Computed values

dissociation of adsorbed CH₃CH₂OH into adsorbed CH₃CH₂O and H on Cl-precovered Rh(111) (6.0 Cl atoms per nm²), 1.01 nm² surface supercell
functional: rev-vdW-DF2
remark: this method missed its lab check on clean surfaces' barriers
reaction barrier measured from the adsorbed reactant: 1.07 eV
activation energy of the reverse reaction from the separately adsorbed products: 0.66 eV
transition-state energy relative to that on the clean surface, both referenced to the gas phase: 0.18 eV

single Ru adatom on the Ag(100) surface
functional: transition-state theory on r2SCAN+rVV10
remark: this method missed its lab check on barriers
Γ_hop per path in the easiest direction at 25 °C: 0.58 s⁻¹
Γ_hop per path in the easiest direction at 100 °C: 220 s⁻¹
Γ_hop per path in the easiest direction at 250 °C: 190000 s⁻¹
Γ_hop per path in the easiest direction at 400 °C: 8.4e+06 s⁻¹